DFT results

## S2Se2SnZr (P2/m)
rev-vdW-DF2 results
density of states within about 0.2 eV of the Fermi energy: 0.238 states/eV per atom

## GePb (F-43m)
GGA-PBE results
density of states within about 0.2 eV of the Fermi energy: 0.192 states/eV per atom
Fermi velocity averaged over the Fermi surface: 7.831 10⁵ m/s

## C5Mo6 (C2/m), (110) face, film 13.2 angstroms in thickness
LDA results
density of states within about 0.2 eV of the Fermi energy: 0.441 states/eV per atom

## HfSTe (P3m1), nanosheet, number of layers: 1
optB86b-vdW results
density of states within about 0.2 eV of the Fermi energy: 0.222 states/eV per atom

## CsCl-type CuPd, (110) face, film 8.5 angstroms in thickness
LDA results
remark: doubtful
density of states within about 0.2 eV of the Fermi energy: 0.656 states/eV per atom

## rock-salt NiO, (110) face, film 7.3 angstroms in thickness
GGA-PBEsol results
remark: doubtful: the cells may be in different spin or electronic states, so their differences needn't come from the stated change
density of states within about 0.2 eV of the Fermi energy: 0.801 states/eV per atom
spin polarization near EF: -21.10 %
largest on-site spin moment: 1.048 μ_B

## B1 NZr, (110) face, film 11.4 angstroms in thickness
GGA-PBE results
density of states within about 0.2 eV of the Fermi energy: 0.424 states/eV per atom

## Pd, film with its surfaces parallel to the (10-10) planes, ≈14 Å thick, Pd → Rh substitution at the outermost Pd sites
r²SCAN results
density of states within about 0.2 eV of the Fermi energy: 2.051 states/eV per atom

## GeSiTi (F222), (110) face, film 6.4 angstroms in thickness
RPBE results
density of states within about 0.2 eV of the Fermi energy: 0.523 states/eV per atom

## GeIn2Te4 (R3m), nanosheet, number of layers: 1
r2SCAN+rVV10 results
density of states within about 0.2 eV of the Fermi energy: 0.218 states/eV per atom

## Ag2Mg (Immm), (001) face, film 17.7 angstroms in thickness
r²SCAN results
density of states within about 0.2 eV of the Fermi energy: 0.292 states/eV per atom

## AsNi, film with its surfaces parallel to the (11-20) planes, ≈7 Å thick, Ni → Fe substitution at the outermost Ni sites
GGA-PBEsol results
density of states within about 0.2 eV of the Fermi energy: 0.750 states/eV per atom
spin polarization near EF: -23.65 %
largest on-site spin moment: 1.534 μ_B

## Ag3Au (P6_3/mmc)
WC results
density of states within about 0.2 eV of the Fermi energy: 0.291 states/eV per atom

## CoCu2 (P-3m1), (11-20) surface, 6.2 Å film
GGA-PBEsol results
density of states within about 0.2 eV of the Fermi energy: 0.873 states/eV per atom
spin polarization near EF: -62.36 %
largest on-site spin moment: 1.774 μ_B

## alpha-MoSi2 (I4/mmm)
vdW-DF-cx results
density of states within about 0.2 eV of the Fermi energy: 0.084 states/eV per atom

## GeNiPd (Pmn2_1), (100) face, film 7.8 angstroms in thickness
r²SCAN results
density of states within about 0.2 eV of the Fermi energy: 0.585 states/eV per atom

## Pd3Ti2 (Cmcm), (001) face, film 4.6 angstroms in thickness
GGA-PBE results
density of states within about 0.2 eV of the Fermi energy: 0.938 states/eV per atom

## B2 AlIr, (110) face, film 10.5 angstroms in thickness
LDA results
density of states within about 0.2 eV of the Fermi energy: 0.350 states/eV per atom

## AlPt (P4/mmm), (110) face, film 13.7 angstroms in thickness
GGA-PBE results
density of states within about 0.2 eV of the Fermi energy: 0.333 states/eV per atom

## PtNiGeSi (Pmn21), (100) surface, 7.0 Å film
GGA-PBEsol results
density of states within about 0.2 eV of the Fermi energy: 0.464 states/eV per atom

## CrGeNb (P-62m), (10-10) face, film 5.8 angstroms in thickness
GGA-PBEsol results
remark: doubtful
density of states within about 0.2 eV of the Fermi energy: 0.959 states/eV per atom

## TaW2 (Fmmm), (001) surface, 20.4 Å film
PW91 results
density of states within about 0.2 eV of the Fermi energy: 0.554 states/eV per atom

## CoFe2 (Fmmm), (010) face, film 4.0 angstroms in thickness
AM05 results
density of states within about 0.2 eV of the Fermi energy: 0.857 states/eV per atom
spin polarization near EF: -52.29 %
largest on-site spin moment: 2.689 μ_B

## CoFeNiPt (P4mm)
GGA-PBE results
density of states within about 0.2 eV of the Fermi energy: 1.018 states/eV per atom
Fermi velocity averaged over the Fermi surface: 2.883 10⁵ m/s
spin polarization near EF: -69.33 %
largest on-site spin moment: 2.753 μ_B